* (10-14) ScHfN2 surface (space group R-3m): r2SCAN surface energy 1.55 J/m2
* (410) Rb6MgCl8 surface (space group Fm-3m): r2SCAN surface energy 0.16 J/m2
* (010) CBr3F surface (space group Pnma): r²SCAN+rVV10 surface energy 0.11 J/m2
* (321) BeAs2 surface (space group I4122): r2SCAN (remark: may be polar) surface energy 0.50 J/m2